Calculated properties

According to r²SCAN+rVV10, La4SiSbSe2 [P2/m] has a 450 nm reflectance of 33 %, a 550 nm reflectance of 30 %, a 633 nm reflectance of 29 % and a 650 nm reflectance of 29 %.